DFT results

Cs2SiF6 (cesium fluorosilicate) [Fm-3m] / r2SCAN+rVV10 / calculated density 4.02 g/cc / formation energy with respect to competing phases -84 meV per atom / cohesive energy E_c 4.77 eV per atom